DFT-HSE06 predicts that an antimony atom occupying a nitrogen lattice site (site 1 of 6) in orthorhombic Sc<sub>4</sub>InAlN<sub>6</sub> (Pmm2, No. 25) (1 in 24) has a substitution energy E<sub>sub</sub> of 7.37 eV.
DFT-PBEsol gives monoclinic Ca<sub>3</sub>Ni<sub>2</sub>Sn<sub>4</sub> (C2/m, No. 12) a near-Fermi-level density of states (DOS, window half-width ≈ 0.2 eV) of 0.552 states/eV per atom, a Hill-averaged shear modulus G<sub>H</sub> of 26.21 GPa, a Young's modulus (Voigt–Reuss–Hill average) of 68.50 GPa, a polycrystalline Poisson's ratio ν (Hill average) of 0.307, a polycrystalline longitudinal sound velocity of 4.066 km s⁻¹ and an isotropic aggregate V<sub>S</sub> of 2.147 km s⁻¹.
DFT-PBEsol gives the neutral sulfur vacancy (site 2 of 7) in a sheet of ordered HfS<sub>1.75</sub>Se<sub>0.25</sub> (36-atom cell, from the pure elements) (remark: doubtful) a formation enthalpy of 3.32 eV.
PBEsol+DMFT predicts that a neutral Cu vacancy (4-fold site) in Cu5ZnO8 (F-43m) (28-atom cell) has a largest persistent d-electron local moment in the paramagnet of 0.521 Bohr magnetons and a largest unscreened (instantaneous) d-shell local moment of 1.069 Bohr magnetons.
r2SCAN+rVV10 predicts that neutral tungsten on the chromium site in tetragonal Ta<sub>4</sub>WCr (P4/mmm, No. 123) (24-atom cell, from the pure elements) has a formation enthalpy of -0.37 eV.
r2SCAN+D3(BJ) predicts that a calcium atom occupying an antimony lattice site (3-fold site) in monoclinic Sb<sub>2</sub>AsS<sub>2</sub> (C2/m, No. 12) (1 in 12) has a calculated maximum gap around the Fermi energy of 0.518 eV and a calculated HOMO-LUMO gap of 0.000 eV.
DFT-r2SCAN gives the tetragonal Rh<sub>5</sub>CuAl<sub>4</sub> (110) surface (P4/mmm, No. 123) (8.4 Å film) a WF of 4.79 eV.
DFT-PBEsol gives the tetragonal TiTaMoAl (110) surface (P4mm, No. 99) (6.9 Å film) a near-Fermi-level density of states (DOS, window half-width ≈ 0.2 eV) of 1.041 states/eV per atom.
OFR2 predicts that a gold atom occupying a rhodium lattice site in triclinic Rh<sub>2</sub>Pd<sub>13</sub> (P-1, No. 2) (1 in 4) has a near-Fermi-level density of states (DOS, window half-width ≈ 0.4 eV) of 1.665 states/eV per atom.
DFT (LDA) gives a film with its surfaces parallel to the (110) planes of CV<sub>2</sub> (about 7 Å thick, with Mo for the outermost V) a near-Fermi-level density of states (DOS, window half-width ≈ 0.2 eV) of 0.986 states/eV per atom.
DFT-r2SCAN gives the cotunnite-type MnF<sub>2</sub> (001) surface (10.3 Å film) (remark: not the ground state; doubtful: the cells may differ in a second way, such as a distortion that only some of them made, so their differences needn't come from the stated change) a γ<sub>surf</sub> of 0.34 J/m^2.
DFT-r2SCAN gives the tetragonal CaIrSn<sub>3</sub> (100) surface (I4mm, No. 107) (7.1 Å film) (remark: doubtful: the cells may differ in a second way, such as a distortion that only some of them made, so their differences needn't come from the stated change) a WF of 4.12 eV.
WC gives tetragonal Y<sub>3</sub>Pd<sub>2</sub>Al (P4/mmm, No. 123) a near-Fermi-level density of states (DOS, window half-width ≈ 0.2 eV) of 0.646 states/eV per atom.
DFT-r2SCAN predicts that neutral gold on the copper site (next to 4 Au and 8 Cu) in orthorhombic AuCu<sub>3</sub> (Pmmm, No. 47) (32-atom cell) has an average nearest-neighbor outward relaxation at the defect site of 0.060 angstrom and a maximum change in position of a host atom of 0.118 angstrom.
DFT-HSE06 gives orthorhombic SrNiIn<sub>4</sub> (Cmcm, No. 63) (remark: doubtful: it includes the strain energy of another functional's geometry) a formation energy per atom of -0.37 eV atom⁻¹.
DFT-r2SCAN predicts that tetragonal CoPdNi<sub>2</sub> (I-4m2, No. 119) has an a-axis lattice constant of 3.589 angstrom and a unit-cell edge length c of 7.319 angstrom.
DFT-r2SCAN gives a molybdenum atom occupying a tungsten lattice site (site 2 of 2) in monoclinic Ta<sub>2</sub>W<sub>3</sub>C<sub>5</sub> (Cm, No. 8) (1 in 9) an a-axis lattice constant of 5.133 angstrom, a unit-cell parameter b of 14.81 angstrom, a unit-cell edge length c of 2.847 angstrom, an avg. dopant–NN distance (6 neighbors) of 2.217 angstrom and a relative change in volume per atom of -0.031 %.
AM05 gives the orthorhombic Au<sub>8</sub>Ag<sub>3</sub>In<sub>2</sub> (110) surface (Cmmm, No. 65) (7.0 Å film) a WF of 4.21 eV.
BEEF-vdW predicts that the orthorhombic Mo<sub>6</sub>Ag (010) surface (Fmmm, No. 69) (11.0 Å film) has a near-Fermi-level density of states (DOS, window half-width ≈ 0.2 eV) of 0.786 states/eV per atom.
LAK predicts that the tetragonal SrB<sub>2</sub>C<sub>2</sub> (101) surface (I4/mcm, No. 140) (8.9 Å film) has an EA of 3.00 eV.
DFT-HSE06 predicts that the neutral arsenic vacancy in tetragonal MgNi<sub>4</sub>As<sub>2</sub> (P4<sub>2</sub>/mnm, No. 136) (28-atom cell) has a near-Fermi-level density of states (DOS, window half-width ≈ 0.4 eV) of 0.416 states/eV per atom.
DFT-HSE06 predicts that tetragonal ScHfCoZn (P4mm, No. 99) has a near-Fermi-level density of states (DOS, window half-width ≈ 0.2 eV) of 0.411 states/eV per atom, a spin polarization around the Fermi energy of 9.08 % and a max. atomic spin moment m<sub>s</sub> of 1.732 Bohr magnetons.
SOGGA predicts that orthorhombic Pd<sub>2</sub>Co<sub>2</sub>Ni<sub>2</sub>Ge<sub>3</sub> (Amm2, No. 38) has a near-Fermi-level density of states (DOS, window half-width ≈ 0.4 eV) of 0.859 states/eV per atom, a spin polarization around the Fermi energy of -13.72 % and a max. atomic spin moment m<sub>s</sub> of 0.447 Bohr magnetons.
optB88-vdW predicts that Hf substituting for Zr in ZrIrPt2 (P4/mmm) (1 in 8) (remark: doubtful: it includes the strain energy of another functional's geometry) has a substitution energy E<sub>sub</sub> of -0.18 eV.